{"formula": "Al2GaAs3", "sg": "I-4m2, No. 119", "case": "(100)-oriented surface, 10.0 Å film", "xc": "HSE06 hybrid DFT", "calculated minimum direct band gap [eV]": 1.895}
{"formula": "Li4Cl3Br", "sg": "C2/m, No. 12", "xc": "PET-OMat-S (machine-learned potential)", "bulk modulus B_0 [GPa]": 29}
{"formula": "marcasite-type FeSe2", "sg": "Pnnm, No. 58", "case": "Mn replacing Fe (Mn_Fe), 1 in 8", "xc": "DFT (PBEsol)", "substitutional energy [eV]": 0.18}
{"formula": "zinc-blende SiGe", "sg": "F-43m, No. 216", "case": "(110)-oriented surface, 5.9 Å film, hydrogen-capped", "xc": "PBE0@PBE", "conduction band minimum below the vacuum level [eV]": 2.59}
{"formula": "Pd", "case": "(110) film, about 8 Å thick", "xc": "DFT (PBEsol)", "electronic DOS in a window of about ±0.2 eV centered on the Fermi energy [states/eV per atom]": 2.421}
{"formula": "CsZnBP2O8", "sg": "P-1, No. 2", "xc": "DFT-LDA", "calculated E_gap [eV]": 5.18}
{"formula": "NbW3S2Se6", "sg": "P3m1, No. 156", "case": "Te replacing Se (Te_Se) (site 1 of 6), 1 in 18", "xc": "rev-vdW-DF2", "electronic DOS in a window of about ±0.4 eV centered on the Fermi energy [states/eV per atom]": 0.265}
{"formula": "In3AsSb2", "sg": "P-3m1", "case": "neutral H interstitial, 24-atom cell", "xc": "DFT (PBEsol)", "electronic DOS in a window of about ±0.4 eV centered on the Fermi energy [states/eV per atom]": 0.420}